With r2SCAN+D3(BJ), we obtain for Sc4YAl3N8 in R3m a CBM effective mass of 0.36 m_0. With optB88-vdW, we obtain for La2SnSe4 in C2/m a CBM effective mass of 0.53 m_0.